Calculated properties

r2SCAN run on low-density a-InGaZnO4 model with ρ = 5.24 g·cm⁻³, Zn atom (bonded to 4 O; 2.72 Å from the defect) at an O vacancy holding one H (charge -1; as H on metal; the missing O was bonded to 1 In, 1 Ga and 1 Zn; nearest metals Ga at 1.8 Å, Zn at 2.1 Å, In at 2.3 Å, Zn at 2.9 Å and Zn at 3.2 Å) (remark: such values missed their lab check; a learned potential made the glass; it may ionize in a larger cell; metals trap two of the electrons, and in HSE06 such forms are almost never as stable as charge +1; the sign means little, as η is near 1) finished: electric quadrupole interaction constant C_Q(⁶⁷Zn) = -13.5 MHz, quadrupole asymmetry parameter η = 0.90